Calculations on a Ta-on-Hf substitution neighboring a Zr-on-Hf substitution (TaHf–ZrHf) in polar orthorhombic hafnium dioxide in Pca2$_1$ (charge -1, spin 1, about C1 symmetry, nucleus: Hf with 7 O at 2.05 to 2.22 Å, 3.46 Å from the atom with the most spin) with HSE06 (remark: hardly checked against measurements for such a metal; the electron may be partly the host's own; the isotropic part lacks core polarization) yield a smallest-magnitude principal value of the ¹⁷⁷Hf hyperfine tensor of 8.67 MHz, a ¹⁷⁷Hf principal hyperfine coupling constant (middle by magnitude) of 9.40 MHz and a largest-magnitude principal value of the ¹⁷⁷Hf hyperfine tensor of 9.71 MHz.